Calculated properties

crystal	space group	system	method	remark	electric quadrupole interaction constant eQV_zz/h of O-17 [MHz]	∫(ρ↑ − ρ↓) dV over the atom's Voronoi cell [electrons]
HfSiO4	I41/amd	Al on Si's site next to Al on Si's site, charge -1, spin 1/2, about Cs symmetry, nucleus: O with 1 Si at 1.63 Å and 2 Hf at 2.11 to 2.30 Å, 2.79 Å from the atom with the most spin, mean of 2 alike	r2SCAN on HSE06 geometries	this charge is never the stable one	2.54	0.034